Computed values

crystal  space group  case  theory  result
double perovskite Cs2LiLuCl6  -  -  DFT (r2SCAN)  calculated smallest valence-to-conduction band gap at the same k-point 5.841 eV
LuAlCO  P63mc, hexagonal  at the lattice parameters of ScAlCO  SCAN  calculated smallest valence-to-conduction band gap at the same k-point 2.559 eV
Mg2ZnO3  I4/mmm  at 8 GPa  revTPSS  calculated smallest valence-to-conduction band gap at the same k-point 3.797 eV
Ag2CO3  P21/m, monoclinic  -0.75% isotropic strain within the (010) plane  hybrid DFT (HSE06)  calculated smallest valence-to-conduction band gap at the same k-point 2.781 eV; strain energy 0.282 meV per atom; mean in-plane stress σ∥ (positive = tensile) -0.478 GPa
NaBiHf2O6  Imm2, orthorhombic  uniaxial strain ε = +1% along [001]  DFT (LDA)  calculated smallest valence-to-conduction band gap at the same k-point 3.526 eV
Pb6S3Se2Te  C2/m, monoclinic  -  DFT (LDA)  calculated smallest valence-to-conduction band gap at the same k-point 0.305 eV
SrZnAsH  P3m1  -  DFT (r2SCAN)  calculated smallest valence-to-conduction band gap at the same k-point 1.642 eV
MgCd3Te4  Pmm2  -  DFT (LDA)  calculated smallest valence-to-conduction band gap at the same k-point 0.800 eV